First-principles data

[PBEsol+DMFT] Ga₃Fe₂ (0001) (P-3m1), 19.5 Å thick film: largest paramagnetic-state d-shell local moment at long times = 1.848 Bohr magnetons, maximum equal-time d-shell moment = 2.336 Bohr magnetons
[PBEsol+DMFT] vanadium(IV) oxide (I4/m): largest paramagnetic-state d-shell local moment at long times = 0.714 Bohr magnetons, maximum equal-time d-shell moment = 1.586 Bohr magnetons, effective mass enhancement = 2.072
[r²SCAN] Mo₁₁W (Immm), V_Mo[0] (site 3 of 5), Mo-rich environment, 24 atoms per supercell: formation energy = 3.34 eV
[PET-OMat-S (machine-learned potential)] GaInPAs (P222₁), Se_As, site fraction 1/8: substitution energy = -0.35 eV
[HSE06+D3] rhodium tribromide (C2/m), two-dimensional (2D) nanosheet, layer count 3: cleavage energy E_cl = 0.18 J/m2
[HSE06] Cu₁₁NiPt₄ (Fmmm), Au_Cu (site 5 of 5), site fraction 1/22: substitution energy = 0.23 eV
[GGA-PBEsol] GaAg₂SrS₄ (1 0 0) (I-42m), 16.8 Å thick film (remark: doubtful: the cells may differ in a second way, such as a distortion that only some of them made, so their differences needn't come from the stated change): specific surface energy = 0.45 J/m2
[GGA-PBEsol] NaH₄AsO₅ (P2₁/m), Mo_As, site fraction 1/4: total spin magnetic moment of the cell = 1 Bohr magnetons, maximum local spin moment = 0.458 Bohr magnetons
[r2SCAN+D3(BJ)] Zn3Mo2O9 (P21/m), Bi substituting for Zn (site 2 of 3), 1 in 6 (remark: doubtful: differences from other cells or methods may come from unequal k-meshes, smearings or other settings): maximum local spin moment = 0.168 Bohr magnetons
[HSE06] SnSi₃C₂Ge₂ (1 1 0) (Fmm2), 12.3 Å thick film: calculated minimum direct band gap = 0.699 eV
[HSE06] monoclinic WCaSr₂O₆, S_O (site 1 of 3), site fraction 1/24: lattice constant a = 5.875 Å, lattice parameter b = 5.932 Å, unit-cell edge length c = 10.12 Å, ⟨d_NN⟩ at the dopant site = 2.408 Å, ΔV_atom/V_atom = 3.280 %
[SCAN] BeCdSe2 (I-42d), (110) surface, 4.0 Å film: EA = 3.39 eV
[r²SCAN] Ta₄CS₅ (C2/m): density of states N(E) averaged over approximately E_F ± 0.2 eV = 0.179 states/eV per atom
[HSE06] Fe₃H₄O₂F₈ (C2/m) (remark: not the ground state): density of states N(E) averaged over approximately E_F ± 0.4 eV = 0.128 states/eV per atom, spin polarisation in the vicinity of the Fermi level = -100 %, maximum local spin moment = 4.203 Bohr magnetons
[PET-OMAD-S+D3(BJ) (machine-learned potential)] CaKBrI₂ (P2₁/m) (remark: doubtful: it relaxed to a cell whose proportions differ from the given one's by over 8%): cell volume per atom = 35.8 Å³ per atom
[GGA-PBEsol] CoTi₃Si₂ (0 0 1) (Pnnm), 11.2 Å thick film: specific surface energy = 2.59 J/m2
[GGA-PBEsol] Sn₆InAu₅ (P-3m1), Sb_Sn (site 3 of 3), site fraction 1/18: substitution energy = 0.26 eV
[SG4] Pt₂RhB (1 0 0) (Pmmn), 4.2 Å thick film: workfunction = 5.05 eV
[HSE06] Pb2CdS3 (Cmcm), (001) surface, 8.7 Å film: calculated bandgap = 1.81 eV
[GGA-PBEsol] Li₆S₂Se (I4/mmm) (remark: doubtful): conduction-band effective mass = 0.39 m_e
[PET-OMat-S (machine-learned potential)] Ga4AlP5 (R3m), (11-20) surface, 5.8 Å film: specific surface energy = 0.82 J/m2
[GGA-PBEsol] Al₂SSe₂ (I4₁md), P_S, site fraction 1/6: total spin magnetic moment of the cell = 1 Bohr magnetons, maximum local spin moment = 0.432 Bohr magnetons
[HSE12s] Mg₃Si₂ (1 0 0) (P4₃2₁2), 5.2 Å thick film (remark: doubtful: it includes the strain energy of another functional's geometry): specific surface energy = 0.74 J/m2
[rev-vdW-DF2] NbAlMg₄O₈ (F-43m), V_Nb[0], 56-atom supercell: total spin magnetic moment of the cell = 5.001 Bohr magnetons, maximum local spin moment = 0.667 Bohr magnetons